rev-vdW-DF2 gives the band of the symmetric N-H stretch of weakly hydrogen-bonded NH2 bonded to Si (one mode per cell) at the reacting site before the step N-H* + HfCl4 → N-HfCl3* + HCl on a-Si3N4 surface (4.3 NH2 nm⁻², 4.3 NH nm⁻²) (1.2 nm² surface cell) (remark: such values missed their lab check in r2SCAN+rVV10; one small patch, and a learned potential made the glass) an ω_harm of 3337 cm-1.

ωB97X-D3(BJ) gives the gas-phase ligand exchange Ni(tmeda)Cl2 + Al(CH3)3 → Ni(tmeda)(CH3)Cl + Al(CH3)2Cl (tmeda: tetramethylethylenediamine) (remark: a ground state's spin is unsure) a ΔS_rxn at 298 K and 1 bar of 8.7 J/(mol K) and a ZPE contribution to the enthalpy of reaction of 0.6 kJ mol⁻¹.

r2SCAN+rVV10 predicts that the band of the Ga-O stretch of OH bonded to Ga (the lower in wavenumber of 2 such; one mode per cell) at the reacting site before the step O-H* + TiCl4 → O-TiCl3* + HCl on amorphous InGaZnO4 with 6.9 OH/nm² (1.2 nm² surface cell) (remark: such values missed their lab check in r2SCAN+rVV10; one small patch, and a learned potential made the glass) has an ω_harm of 623 cm-1.

PBE0-D3(BJ) on r2SCAN+rVV10 geometries predicts that one He atom in Si44O66 model of amorphous SiOₓ with x = 1.5 (lowest-energy solute site in one amorphous cell, centred 2.85 Å from the nearest atom of the solute-free host, minimum solute–host separation r(He–O) = 2.87 Å) (remark: not checked against measurements; the glass is a bond-switching model) has a solution energy E_sol (gas-phase reference, negative = bound) of -0.05 eV.

r2SCAN ΔSCF on r2SCAN+rVV10 geometries gives an O atom (in C4FeO4; bonded to C; O-C 1.15 Å; one of 2 alike) of the adsorbed product of the step Fe(CO)5 → Fe(CO)4* + CO on silanol-terminated SiO2 (α-cristobalite, (101) face) with 4.9 single ≡Si–OH sites per nm² (at a coverage of 0.61/nm²) (remark: its lab check passed, but had no case like this; the product may have lower forms) an initial-state contribution to the O 1s core-level shift relative to the substrate peak of 1.05 eV.

ωB97M-V/SMD//B3LYP-D4 predicts that the aqueous cleavage of the Ga-O bond of Ga(OH)2(H2O)-OZn(OH)(H2O)2 (a cluster model of an oxide of In, Ga, Zn or Sn, such as IGZO or ITO) by HCl (3 further explicit waters, etchant at 1 mol/L, its parts already together, a path on which the metal first binds the new group) (remark: this method missed its lab check; the change with temperature is unreliable; the metal has fewer neighbors than in many solids, so may react far more easily than its film; the metal may hold too few waters; ωB97M-V's barriers on metals are below measured ones; forms with a further bridge, which can be much lower, were left out) has a Gibbs free energy barrier at 80 °C (largest rise from the reactants or any preceding minimum) of 52.3 kJ mol⁻¹ and a log10 of the Eyring rate constant per bond (s⁻¹) at 80 °C and 1 M preassociated etchant of 5.1.

binary-encounter-Bethe (BEB) theory on Hartree-Fock orbitals with an ωB97M-V threshold gives gaseous SiH(NMe2)3 (name: tris(dimethylamino)silane (3DMAS)) (remark: this method missed its lab check) a maximum total electron-impact ionization cross section of 26.3 Å².

HISS predicts that O-vacancy defect near the interface between SiO2 and Si(110) (in a-SiO2 3.4 Å from interface 2, at a site bound to 2 Si, Fermi energy at the Si valence-band edge, against the isolated O2 molecule) (remark: one site in one model; its rebonding leaves an atom further out short of a bond; not checked against measurements) has a formation energy for a defect charge of +2 of 5.55 eV.